r²SCAN run on Nb6Si2O11 (R-3m, No. 166) finished: formation energy per atom = -2.48 eV per atom
HSE06 run on Dy5Os2O12 (C2/m) (remark: 4f levels left out) finished: theoretical band gap = 1.40 eV
r²SCAN run on normal spinel Mg2SnO4 (Fd-3m, No. 227), (311)-oriented surface finished: surface energy γ = 1.79 J/m²
r2SCAN+rVV10 run on Ag2HfI2Cl4 (P-1, No. 2) finished: calculated density = 5.24 g/cm3, signed distance to the hull of all other phases (positive above) = 91 meV per atom, atomisation energy per atom = 3.59 eV per atom
HSE06 run on CaMgGe2O6 (C2/c) finished: theoretical direct band gap = 5.29 eV
HSE06 run on ThB2O5 (P21/c, No. 14) finished: theoretical direct band gap = 6.69 eV, theoretical band gap including spin-orbit coupling = 6.65 eV, calculated density = 6.90 g/cm3, signed distance to the hull of all other phases (positive above) = 25 meV per atom; vs observed: ThB2O5 (monoclinic, C2/m): density = 5.53 g/cm³
r²SCAN run on MgO (Fm-3m, No. 225) finished: signed distance to the hull of all other phases (positive above) = -296 meV per atom
r²SCAN run on Hf3NiPt2AlSnSb (Imm2, No. 44) finished: formation energy per atom = -0.91 eV per atom
r²SCAN run on B4 MgS finished: ion-clamped dielectric constant (r²SCAN) = 3.76; vs observed: MgS (rock-salt, Fm-3m): electronic permittivity = 5.11
r²SCAN run on Ca5La5Ge6 (Amm2, No. 38) finished: magnetization M = 0.06 μB per atom
r²SCAN run on HT-TiPtGe finished: magnetization M = 0.00 μB per atom
r2SCAN+U run on LuNi2O5 (Pbam, No. 55) finished: K0 = 186 GPa
r²SCAN run on La5Pd3 (I4/mcm, No. 140) finished: magnetization M = 0.18 μB per atom
HSE06 run on CdSnS2 (R-3m, No. 166) finished: theoretical direct band gap = 1.20 eV, theoretical band gap including spin-orbit coupling = 0.78 eV
r2SCAN, against HSE06's band edges run on perovskite BiInO3 (Pna21, No. 33), Na_i finished: donor CTL below the CB minimum = 0.85 eV, energy of the defect's acceptor level (E_VBM = 0) = 3.44 eV, deepest defect level measured from the nearest band edge = 0.85 eV
r2SCAN+rVV10 run on Y2ZnSe4 (Cmcm) finished: shallow-donor binding energy in the hydrogenic effective-mass approximation = 85.1 meV, orbit radius of a donor electron in the hydrogenic model = 6.5 angstrom, ε_static (point-charge screening) = 13.0